r2SCAN meta-GGA gives ordered In0.25Al0.75P0.75As0.25 in #156 (keeping the InGa3P3As lattice) a lowest optical phonon at the zone centre (negative if imaginary) of 58.13 cm⁻¹.

HSE06 hybrid DFT gives MgYPdGa in #216 a lowest optical phonon at the zone centre (negative if imaginary) of 73.36 cm⁻¹.

optPBE-vdW gives In3Ga2As4Sb in R3m a shear modulus (Hill average) of 25.36 GPa, a Young's modulus (Hill average) of 64.30 GPa, an elastic constant C11 of 83.30 GPa, an elastic constant C12 of 27.82 GPa, an elastic constant C13 of 24.82 GPa and an elastic constant C33 of 94.38 GPa.

r2SCAN meta-GGA gives ordered Ba0.25Sr0.75CdIn in #6 a volume of 30 Å³/atom.